Pt5Ni6Ge (Immm) by r²SCAN -> enthalpy of formation -0.15 eV atom⁻¹
HgTe (F-43m) by r2SCAN+rVV10 -> imaginary part of the interband dielectric function at 3 eV 7.5, imaginary part of the interband dielectric function at 5 eV 7.5
MgCaSrSbAs (Cmc2_1) by r2SCAN+rVV10 -> electron effective mass along the a axis 0.16 m0, electron effective mass along c 1.0 m0, conduction-band effective mass along b 1.2 m0
CoKRbO3 (P2_1/m) by r2SCAN+U -> electron effective mass 2.80 m0
Mn2Na3SbO6 (C2/m) by GW (G0W0 from r2SCAN) -> computed direct gap E_g^dir 3.14 eV, computed fundamental gap including spin–orbit effects 3.14 eV, spectral weight of the quasiparticle peak at the VBM 0.74, QP weight at the CBM 0.83
Zr5CS5 (C2/m) by r²SCAN -> imaginary part of the interband dielectric function at 3 eV 3.7, imaginary part of the interband dielectric function at 5 eV 7.8
Pt2CoTi (P4/mmm) by r²SCAN -> mean Ti Bader volume 8.8 Å³, mean Co Bader volume 11.2 Å³, mean Pt Bader volume 18.1 Å³
Zn3AuZr (P2_1/m) by r²SCAN -> mean atoms-in-molecules (AIM) charge on Zr 1.48 e, mean atoms-in-molecules (AIM) charge on Au -0.92 e, mean atoms-in-molecules (AIM) charge on Zn -0.19 e
Hg2CdSe2S (Cmc21) by HSE -> computed electronic band gap 0.62 eV
C12H12N2O7 (P2_12_12) by r2SCAN+rVV10 -> d_NN(H–O) 0.99 Å, d_NN(H–N) 1.04 Å, d_NN(C–H) 1.08 Å, d_NN(C–O) 1.23 Å, C–C nearest-neighbor distance 1.36 Å
Ca5V3O12F (P-1) by r²SCAN -> m_e* at 8° from a 11 m0, electron effective mass along a direction 6° from [01−1] 33 m0
PdMoTi3 (Cmcm) by r²SCAN -> R(450 nm) 61 %, R(550 nm) 62 %, R(633 nm) 64 %, R(650 nm) 64 %